| compound | space group | system | method | remark | energy ħω of the lower of the two Ar modes transverse to the diffusion path (frozen lattice) [meV] | energy ħω of the higher of the two Ar modes transverse to the diffusion path (frozen lattice) [meV] |
|---|---|---|---|---|---|---|
| titanium aluminide (TiAl) | P4/mmm | interstitial argon diffusion, highest-lying saddle configuration for diffusion in 3D, argon neighboured by 3 Ti and 3 Al, host aluminum dislodged from lattice sites | r2SCAN | run without spin, though r2SCAN would give the crystal moments | 18 | 41 |